DFT results

Mo(N(CH3)2)4 adsorbed on Mo(321) by r2SCAN+rVV10//rev-vdW-DF2 (remark: the same calculation in rev-vdW-DF2 missed its lab check on binding energies; some starts fell apart, so it may be short-lived) => harmonic free energy of adsorption at 10 Pa and 200 °C -3.06 eV, harmonic free energy of adsorption at 10 Pa and 300 °C -2.69 eV, harmonic free energy of adsorption at 10 Pa and 400 °C -2.33 eV